DFT results

Al(N(CH3)2)* decomposition to Al* and N(CH3)2* on aluminum-terminated NiAl(100); optB88-vdW//rev-vdW-DF2 (remark: the same calculation in rev-vdW-DF2 missed its lab check); activation barrier from the adsorbed reactant 0.78 eV
As-site vacancy near the interface of Al2O3 atop As-terminated In0.5Ga0.5As(001), distance into In0.5Ga0.5As from interface 1 of 3.8 Å, interface 1 being the upper (001) face of In0.5Ga0.5As with As termination, against Al2O3, neighbours 2 Ga + 2 In; r²SCAN (remark: one site in one model; includes a wider rearrangement of the stack; the same calculation in HSE06 missed its lab check); effective correlation energy U (charge +2) -0.81 eV; effective correlation energy U (charge +1) 1.26 eV
SnF4(001), reaction Sn* + 4 F* + 4 Htfac(g) → Sn vacancy + Sn(tfac)4(g) + 4 HF(g) (tfac = trifluoroacetylacetonate) at a top Sn atom (originally bonded to 6 F), 1.65 nm² cell; HSE06-D3(BJ)//r2SCAN+rVV10 (remark: r2SCAN+rVV10 missed its lab check on which materials etch); overall reaction energy per atom removed 4.19 eV
Si–Si bond-breaking reaction between water and Si(OH)3-Si(SiH3)(GeH3)2 (a cluster representing SiGe) under aqueous conditions, neat H₂O, associative path, 3 added explicit H₂O; PBE0-D3(BJ)/SMD//B3LYP-D4 (remark: this method missed its lab check; the change with temperature is unreliable); log10 of the Eyring rate per bond in s⁻¹ (80 °C, in pure water) 0.0; log10 of the Eyring rate per bond in s⁻¹ (160 °C, in pure water) 0.6
InAl7N8 (space group Cm), Sc on In's site, an ordered alloy, with the pure elements as reservoirs; rev-vdW-DF2 with HSE06 band edges (remark: not checked against measurements); formation energy with Fermi level in mid gap -3.60 eV; most stable charge with Fermi level in mid gap 0.00 e
amorphous InGaZnO_x (In/Ga/Zn molar ratio 3/1/2), Ga atom (neighbours O at 1.83, 1.87, 2.00 and 2.11 Å; H at 1.71 Å; nearest metal In at 2.87 Å; 1.71 Å from the defect) at an O vacancy holding one H (charge +1; as H on metal; the missing O was bonded to 3 In and 1 Ga; nearest metals Ga at 1.9 Å, In at 2.2 Å, In at 2.3 Å, In at 2.7 Å and Zn at 3.0 Å); r²SCAN (remark: not checked against measurements; a learned potential made the glass; without the cell's charged background, about 0.2 eV higher per unit of positive charge; with the core hole its sign may differ); initial-state Ga 1s binding-energy shift (relative to its element's mean in the defect-free film) 0.23 eV; initial-state Ga 1s binding-energy shift (relative to the same atom without the defect) 0.26 eV
pristine GaN (10-10) facet, surface Ga atom (bonded to 3 N, and to F of the adsorbate; 0.2 Å above the adsorbate-free surface's top heavy atom; one of 3 alike) beside reacted NF3 (split into N2 (with N from the slab, on Ga) and 3 × F (on Ga)), surface coverage 1.01 nm⁻²; PBEsol ΔSCF on r2SCAN+rVV10 geometries (remark: its lab check passed, but had no case like this; other products may be lower); core-level Ga 2p3/2 binding-energy shift (relative to the substrate's own line) 0.77 eV
ruthenium monosilicide (space group Pm-3m, no. 221), yttrium diffusion via vacancies, on the Ru sublattice, in a pair with one Ru vacancy; r²SCAN (remark: not checked against measurements; may not be converged with the cell's size; the host rearranges differently round the pair and the lone vacancy); solute-vacancy binding energy (positive if they attract) 0.75 eV
Ge on Ru's site in amorphous Ru37Ta37N26, mean over sites; RPBE on r2SCAN geometries (remark: not checked against measurements; a learned potential made the glass; some hops end in hardly any well; only 1 site gave a value; sites were chosen for an easy hop of the host's atom); barrier to hop into a neighbouring Ru vacancy 1.16 eV
clean (0001) surface of hexagonal La2O3, C atom (bonded to N and 2 C, and to La of the surface) of intact adsorbed aniline, surface coverage 0.83 nm⁻²; r2SCAN on r2SCAN+rVV10 geometries (remark: a little less sure, as it converged slowly); Bader charge of C (with the core hole, counting its charge) -0.82 e; adsorbate's gain of Bader electrons with the core hole (which overstates the charge transfer) 0.16
amorphous In-Zn oxide (In:Zn = 2:1), O atom (neighbours In at 2.12 Å (which has 6 O), In at 2.12 Å (3 O), In at 2.13 Å (5 O), In at 2.42 Å (6 O); 2.65 Å from the defect) at an O vacancy holding two H (charge 0; as two H on metals; the missing O was bonded to 4 In; nearest metals In at 1.7 Å, In at 2.4 Å, In at 2.4 Å, In at 2.8 Å and Zn at 3.7 Å); r2SCAN ΔSCF (remark: not checked against measurements; a learned potential made the glass; includes a lasting rearrangement of the glass); core-level O 1s binding-energy shift (relative to its element's mean in the defect-free film) 0.14 eV
otherwise saturated H/Si(110) surface, reaction SnH3* + H* → SnH2* + H2(g) (elimination from an adsorbed fragment; the group's H leaves with the other site's H) at two bonded surface atoms (Ge-SnH3 and Ge-H), slab area 1.25 nm² per cell; HSE06-D3(BJ)//r2SCAN+rVV10 (remark: not checked against measurements); activation barrier 1.56 eV
vanadium mononitride (space group P-6m2, no. 187), chromium diffusion via vacancies, on the V sublattice, in a pair with one V vacancy; optB86b-vdW on r2SCAN geometries (remark: not checked against measurements); solute-vacancy binding energy (positive if they attract) 0.04 eV
pristine Ge(100) in the p(2×2) asymmetric-dimer structure, band of the umbrella of CH3 bonded to N (mixed with the antisymmetric deformation of CH3 bonded to N; 8 modes per cell) at the reacting site after the step Hf(NMe2)4 → Hf(NMe2)3* + NMe2*, supercell cross-section 1.3 nm²; rev-vdW-DF2 (remark: not checked against measurements; the product may have lower forms); infrared intensity (per cell, field normal to the surface) 2.5 km/mol
MgZn7Se8 (space group F-43m), K on Zn's site, an ordered alloy, on the 4b site with 4 Se neighbours at a mean 2.47 Å; DD-RSH-CAM; distance from the K atom to its nearest neighbour, Se (charge +1) 2.89 Å; displacement of the K atom from the lattice site (charge +1) 1.80 Å; distance from the K atom to its nearest neighbour, Se (charge 0) 2.86 Å; displacement of the K atom from the lattice site (charge 0) 0.70 Å; distance from the K atom to its nearest neighbour, Se (charge -1) 2.88 Å; displacement of the K atom from the lattice site (charge -1) 0.20 Å
freestanding (101)-oriented tetragonal HfO2 (P42/nmc) thin film with a thickness of 6 cation layers, indexed to lattice parameters 3.6, 3.6 and 5.2 Å, clean slab, each 45 Å² surface cell containing 1 O vacancy and 2 Lu on second-cation-layer Hf sites; r2SCAN on r2SCAN+rVV10 geometries (remark: the same calculation in r2SCAN+rVV10 missed its lab check; the doped film is only metastable; includes the doped film's leaving its phase with the dopants in the middle); segregation energy from the film's middle (negative if favorable) -0.073 eV per Lu